## HfMgB$_{4}$ in P6/mmm
DFT-r2SCAN results
net spin moment: 0.00 μ_B/atom